Compound & Space group & System & Method & Mean surface energy [J/m²] & Mean tensile surface stress averaged over directions [N/m] \\
\hline
Ta$_3$Ge (tantalum germanide) & I$\bar{4}$, tetragonal & (101) facet, Ta termination above Ta and Ta and, on the other side, Ge termination above Ge, Ta and Ta & r2SCAN meta-GGA & 2.55 & 3.4 \\